DFT-r2SCAN predicts that an O atom (bonded to 1 Ga and 2 Zn; to 2 Ga and 1 Zn without the defect; 2.40 Å from the defect) at an O vacancy (charge +2; the missing O was bonded to 1 In, 1 Ga and 2 Zn; nearest metals Zn at 2.2 Å, Zn at 2.4 Å, In at 2.4 Å, Ga at 3.0 Å and In at 3.6 Å) in a-InGaZnO₄ (remark: not checked against measurements; a learned potential made the glass; includes a lasting rearrangement of the glass; without the cell's charged background, about 0.2 eV higher per unit of positive charge; with the core hole its sign may differ) has an initial-state O 1s binding-energy shift (relative to its element's mean in the defect-free film) of -0.64 eV and an initial-state O 1s binding-energy shift (relative to the same atom without the defect) of -0.61 eV.